First-principles data

Task: estimate the r2SCAN+rVV10 result for the fcc Al(111)/rhombohedral RbDyO2(10-14) interface, coincidence cell 3.
Answer: shortest distance across 1.84 Å and interface dipole 3.38 eV

Task: estimate the r2SCAN+rVV10 result for I41/amd Mo2N(001) on F-43m InP(100).
Answer: shortest distance across 2.51 Å and interface dipole -1.96 eV

Task: estimate the r2SCAN+rVV10 result for Fm-3m Al(110) on Pnma LaYO3(001), fit 3.
Answer: shortest distance across 1.78 Å and interface dipole 2.04 eV

Task: estimate the r2SCAN+rVV10 result for the tetragonal TiAl(001)/rhombohedral LaAlO3(01-12) interface, coincidence cell 3.
Answer: shortest distance across 2.06 Å

Task: estimate the r2SCAN+rVV10 result for the hexagonal NbSi2(0001)/trigonal GeO2(10-10) interface.
Answer: shortest distance across 1.70 Å

Task: estimate the r2SCAN+rVV10 result for the fcc Al(100)/monoclinic Gd3BiO3(100) interface.
Answer: shortest distance across 1.82 Å and interface dipole 1.41 eV

Task: estimate the r2SCAN+rVV10 result for the fcc Al(100)/cubic SrSe(100) interface.
Answer: shortest distance across 2.67 Å and interface dipole 1.20 eV

Q: What does r2SCAN+rVV10 give for the trigonal Ta2C(0001)/tetragonal HfO2(101) interface?
A: The shortest distance across is 2.20 Å and the interface dipole is 0.968 eV.

Task: estimate the r2SCAN+rVV10 result for Fm-3m TiC(100) on Ibam SiSe2(010).
Answer: shortest distance across 2.98 Å and interface dipole 0.548 eV

Task: estimate the r2SCAN+rVV10 result for the monoclinic HfTe3(001)/cubic FeS2(100) interface.
Answer: shortest distance across 3.25 Å and interface dipole -0.152 eV

Task: estimate the r2SCAN+rVV10 result for the orthorhombic Pd3Te2(010)/cubic YNiBi(110) interface.
Answer: shortest distance across 2.55 Å and interface dipole 1.14 eV

Q: What does r2SCAN+rVV10 give for the cubic TiIr3(100)/cubic Cu3NbSe4(100) interface?
A: The shortest distance across is 2.44 Å and the interface dipole is 0.287 eV.

Q: What does r2SCAN+rVV10 give for the cubic CoAl(110)/chalcopyrite CuAlTe2(103) interface, coincidence cell 4?
A: The shortest distance across is 2.37 Å and the interface dipole is -0.181 eV.

Task: estimate the r2SCAN+rVV10 result for the AlB2-type ThNi2(0001)/cubic Ge(111) interface.
Answer: shortest distance across 3.24 Å and interface dipole -1.35 eV

Q: What does r2SCAN+rVV10 give for the hexagonal NbSe2(0001)/orthorhombic SrZnO2(001) interface?
A: The shortest distance across is 2.93 Å and the interface dipole is 0.585 eV.

Task: estimate the r2SCAN+rVV10 result for Pnma Cr3C2(001) on P-4m2 InGaSb2(100) [zincblende (110)], fit 2.
Answer: shortest distance across 2.40 Å and interface dipole 0.439 eV

Task: estimate the r2SCAN+rVV10 result for the cubic HoTl(100)/hexagonal SrCuAs(10-10) interface.
Answer: shortest distance across 2.75 Å and interface dipole -0.107 eV

Q: What does r2SCAN+rVV10 give for the cubic VN(100)/cubic Fe(100) interface?
A: The shortest distance across is 1.92 Å and the contact potential is -0.0676 eV.

Task: estimate the r2SCAN+rVV10 result for the cubic NbC(100)/cubic RbGeI3(100) interface.
Answer: shortest distance across 2.07 Å and interface dipole -1.83 eV

Task: estimate the r2SCAN+rVV10 result for the trigonal Ta2C(0001)/monoclinic AlNbO4(001) interface.
Answer: shortest distance across 2.06 Å and interface dipole 1.05 eV

Q: What does r2SCAN+rVV10 give for the tetragonal TaAs(001)/fcc Au(110) interface, coincidence cell 4?
A: The shortest distance across is 2.63 Å and the contact potential is -0.721 eV.

Q: What does r2SCAN+rVV10 give for the fcc Cu(111)/monoclinic HfSe3(001) interface?
A: The shortest distance across is 2.51 Å and the interface dipole is 0.00568 eV.

Task: estimate the r2SCAN+rVV10 result for the cubic Ba3SnO(110)/tetragonal BaAu2O4(112) interface.
Answer: shortest distance across 1.99 Å

Q: What does r2SCAN+rVV10 give for P63/mmc La(0001) on P41212 SiO2(001), fit 3?
A: The shortest distance across is 2.30 Å.